DFT results

Compound  Space group  Case  Method  Remark  Result
perovskite Ti3AlC  -  -  r²SCAN  -  electronic density of states near the Fermi level (within about 0.2 eV) 0.570 states/eV per atom
titanium zirconium carbide (Ti3ZrC4)  P-6m2, No. 187  -  rSCAN  -  electronic density of states near the Fermi level (within about 0.2 eV) 0.140 states/eV per atom
Sc2CoIn intermetallic  P4/mmm, No. 123  -1.5% biaxial strain in the (100) plane, other dimensions held  v2-sregTM  -  electronic density of states near the Fermi level (within about 0.2 eV) 0.442 states/eV per atom; average electron speed at the Fermi level 4.551 10⁵ m/s; electron spin polarization in an energy window around EF 9.32 %; largest on-site spin moment 1.257 Bohr magnetons
CaF2-type cobalt disilicide  -  -  optB88-vdW  -  electronic density of states near the Fermi level (within about 0.2 eV) 0.356 states/eV per atom; average electron speed at the Fermi level 7.331 10⁵ m/s
2H-tantalum disulfide  P6_3/mmc, No. 194  +3% biaxial strain in the (0001) plane  HSE06+D3(BJ)  -  electronic density of states near the Fermi level (within about 0.2 eV) 0.675 states/eV per atom; E_strained − E_unstrained 28.86 meV atom⁻¹; mean biaxial stress (tension positive) 8.246 GPa
Nb2In  I4/mmm  -  HSE  -  electronic density of states near the Fermi level (within about 0.2 eV) 0.500 states/eV per atom; average electron speed at the Fermi level 5.189 10⁵ m/s; GH 81.01 GPa; Young's modulus (Voigt–Reuss–Hill average) 204.7 GPa; elastic modulus C11 229.0 GPa; elastic modulus C12 138.0 GPa
W4Nb3Mo intermetallic  Cm, No. 8  -  HISS+SOC  -  electronic density of states near the Fermi level (within about 0.2 eV) 0.405 states/eV per atom
Ta2WRu intermetallic  Fm-3m, No. 225  -  HSE  doubtful  electronic density of states near the Fermi level (within about 0.2 eV) 0.167 states/eV per atom; average electron speed at the Fermi level 5.617 10⁵ m/s
Mo2PtNi  Pmmm  -  vdW-DF  -  electronic density of states near the Fermi level (within about 0.2 eV) 0.978 states/eV per atom; average electron speed at the Fermi level 3.251 10⁵ m/s
vanadium tungsten nitride (VWN)  P31m, No. 157  -  MN15-L  -  electronic density of states near the Fermi level (within about 0.2 eV) 0.654 states/eV per atom
HfTiZnCu  P4mm  -  HSE  -  electronic density of states near the Fermi level (within about 0.2 eV) 0.261 states/eV per atom; average electron speed at the Fermi level 6.073 10⁵ m/s
calcium copper phosphide (CaCu2P)  I-4m2, No. 119  -  r²SCAN  -  electronic density of states near the Fermi level (within about 0.2 eV) 0.465 states/eV per atom; average electron speed at the Fermi level 4.063 10⁵ m/s; GH 24.04 GPa; Young's modulus (Voigt–Reuss–Hill average) 65.62 GPa; Drude plasma energy ħω_p averaged over directions 3.695 eV; direction-averaged ρλ 16.64 10⁻¹⁶ Ω m²
CaLa2Ru intermetallic  R-3m, No. 166  -  r²SCAN  -  electronic density of states near the Fermi level (within about 0.2 eV) 0.738 states/eV per atom; average electron speed at the Fermi level 3.154 10⁵ m/s
iron gallium germanide (FeGaGe)  F-43m, No. 216  -  rSCAN  doubtful: a missing or small moment may come from starting with too little spin, or none  electronic density of states near the Fermi level (within about 0.2 eV) 0.844 states/eV per atom; average electron speed at the Fermi level 4.240 10⁵ m/s
S3 Se1 Sn1 W1  P3m1, No. 156  -  DFT-LDA  -  electronic density of states near the Fermi level (within about 0.2 eV) 0.290 states/eV per atom
YPdIn intermetallic  P-62m, No. 189  -  HSE  -  electronic density of states near the Fermi level (within about 0.2 eV) 0.526 states/eV per atom